First-principles data

crystal & system & functional & remark & Rice-Wang change in the work of separation per solute atom (negative if embrittling) (solute at its most stable site on either fracture surface) [eV] \\
\hline
Bi at the Σ5 (001) twist boundary in face-centred cubic Cu & areal solute density 1/0.64 nm⁻² & RPBE & only its sign in r2SCAN was checked against measurements & -1.41 \\